Simulation summary

r2SCAN with independent particles and HSE06's gap gives Ba2SnP2F2 (No. 115) (gap: HSE06, wavelength: 589, thickness: 500) an electronic permittivity by independent particles of 6.81.
r2SCAN with independent particles and HSE06's gap gives tin tungstate (No. 198) an electronic permittivity by independent particles of 4.23, a Abbe number of 24.3, a spread of the onset of absorption between polarisations of 0.00 eV and an absorption coefficient at 589 nm of 0.00 per μm.